Calculated properties

With rev-vdW-DF2, we obtain for MoP2 [C2/m] (+2.4% uniaxial strain along [001]) an average DOS within approximately ±0.2 eV of the Fermi level of 0.233 states/eV per atom.